Computed values

Formula  System  Functional  Remark  ¹⁷O NMR quadrupolar coupling parameter C_Q [MHz]
a-InGaZnO₄ obtained at a quenching rate of 270 K ps⁻¹  O atom (bonded to 2 In, 1 Ga and 1 Zn; 3.43 Å from the defect) at an O vacancy holding two H (charge 0; as two H on metals; the missing O was bonded to 1 In, 1 Ga and 2 Zn; nearest metals Ga at 1.9 Å, Zn at 2.1 Å, Zn at 3.1 Å, In at 3.3 Å and In at 3.4 Å)  LAK on r²SCAN geometries  such values missed their lab check; a learned potential made the glass; includes a lasting rearrangement of the glass  2.80